First-principles data

TiCsSeS$_{2}$ (space group P$\bar{1}$, triclinic), (100) facet, 21.5 Å film by AM05 (remark: doubtful: it includes the strain energy of another functional's geometry) → surface formation energy 0.26 J/m^2
Pd$_{2}$Ta (space group I4/mmm, tetragonal), (001) facet, 8.4 Å film by r2SCAN+SOC → surface formation energy 2.23 J/m^2
AlY (space group Pm$\bar{3}$m, cubic), (110) facet, 10.1 Å film by r2SCAN-L → surface formation energy 1.09 J/m^2
VTaNa$_{2}$Se$_{4}$ (space group P$\bar{6}$m2, hexagonal), (11$\bar{2}$0) facet, 6.9 Å film by vdW-DF (remark: doubtful: it includes the strain energy of another functional's geometry) → surface formation energy 0.71 J/m^2
ordered HfAs$_{0.5}$P$_{0.5}$ (space group P6$_{3}$/mmc, hexagonal), (11$\bar{2}$0) facet, 9.2 Å film by PET-MAD-S 1.6 (machine-learned potential) → surface formation energy 1.86 J/m^2
NiZr$_{2}$P$_{2}$ (space group P6$_{3}$/mmc, hexagonal), (10$\bar{1}$0) facet, 6.5 Å film by PBEsol → surface formation energy 2.35 J/m^2
CoPtNi3 (space group R3m), (11-20) surface, 3.9 Å film by PET-OMat-S (machine-learned potential) → surface formation energy 2.20 J/m^2
NbAgCs$_{2}$S$_{4}$ (space group Fddd, orthorhombic), (010) facet, 14.1 Å film by PBEsol → surface formation energy 0.21 J/m^2
ordered Ta$_{0.5}$Nb$_{0.5}$C (space group P4/nmm, tetragonal), (100) facet, 9.4 Å film by MACE-MPA-0 (machine-learned potential) → surface formation energy 2.56 J/m^2
Au2Ag3 (space group R-3m), (0001) surface, 11.8 Å film by r2SCAN+SOC → surface formation energy 1.07 J/m^2
Ag5Cu2 (space group C2/m), (100) surface, 14.2 Å film by r²SCAN → surface formation energy 1.24 J/m^2
Pt$_{2}$BaAs (space group I$\bar{4}$2d, tetragonal), (110) facet, 7.3 Å film by PET-OMAD-S (machine-learned potential) → surface formation energy 0.87 J/m^2